Computed values

When ordered Sc0.6In0.4N (R-3m) is calculated with PET-OMat-S+D3(BJ) (machine-learned potential), the elastic constant C44 is 96.45 GPa, the Poisson's ratio (Hill average) is 0.246, the longitudinal speed of sound in a polycrystal is 7.453 km/s, the transverse speed of sound in a polycrystal is 4.327 km/s and the elastic Debye temperature is 627.8 K. When CrMoO6 (P4/mmm) is calculated with DFT (PBEsol), the density of states within about 0.2 eV of the Fermi level is 0.534 states/eV per atom and the largest spin moment on one atom is 0.000 μB.